Simulation summary

ZnMg₄Ca₂, (0001) thin film, ≈15-Å-thick layer with the outermost Mg substituted by Cd, indices in the ordered crystal's lattice basis | DFT (LDA) | DOS near E_F (about ±0.2 eV) 0.667 states/eV per atom
WMoC in Pca21, (100) surface, 6.0 Å film | DFT (r2SCAN) | DOS near E_F (about ±0.2 eV) 0.624 states/eV per atom